We ran GW (G₀W₀@PBEsol) on GaNbF8 [Cmmm] and found that its calculated energy band gap is 7.78 eV.

We ran HSE06 on Ta4MoRuC2N4 [Cm, No. 8] (ε_biax = +1.5% in the (001) plane, all other strains zero) and found that its calculated energy band gap is 0.00 eV.

When antiperovskite Sr3SnO [Pm-3m] (+1.5% shear strain between [110] and [001]) is calculated with optB88-vdW, the calculated energy band gap is 0.00 eV.

We ran HSE06 on Ta2PtAl3 intermetallic [R-3m, No. 166] and found that its calculated energy band gap is 0.00 eV.

We ran HSE06+D3 on CO2 (carbon dioxide) [P42/mnm, No. 136] (initial structure: P41212) and found that its calculated energy band gap is 8.33 eV.

When BaLi2GeSSe3 [P1, No. 1] is calculated with GW (G₀W₀@r²SCAN), the calculated energy band gap is 3.15 eV.

We ran PBEsol on rubidium lithium chromium oxide (RbLi2CrO4) [I-42m, No. 121] (moments aligned ferromagnetically) and found that its calculated energy band gap is 0.00 eV.

We ran HSE06 on magnesium indium manganese sulfide (Mg2In3MnS8) [R-3m, No. 166] (under 0.5 GPa) and found that its calculated energy band gap is 0.00 eV.

We ran HSEsol on NaCl-type radium oxide and found that its calculated energy band gap is 2.87 eV.

We ran HSE06 on Fe3CoPdIr [P3m1] and found that its calculated energy band gap is 0.00 eV.

When Fe5Ni6Ga [C2/m] is calculated with HSE06, the calculated energy band gap is 0.00 eV.

We ran HSE06 on Cd4Mn6TeS3Se6 [Pm] (spins ferromagnetic) and found that its calculated energy band gap is 1.20 eV.

When Zr2CdN [Cmcm] (on the lattice of Zr2ZnN) is calculated with HSE06, the calculated energy band gap is 0.00 eV.

When C34H30N4S2 [P-1, No. 2] (under 4 GPa) is calculated with SCC-DFTB+LJ (tight binding), the calculated energy band gap is 0.45 eV.

In experiments on unstrained VC0.5 (alloy, orthorhombic, Pbcn), the band gap is 0 eV (a metal, no gap). When CV2 [P-3m1] (-2.4% uniaxial strain along [0001]) is calculated with HSE06, the calculated energy band gap is 0.00 eV.

When Li2HgGeS2Se2 [Fmm2, No. 42] (ε_biax = +2% in the (001) plane, all other strains zero) is calculated with LDA, the calculated energy band gap is 0.89 eV.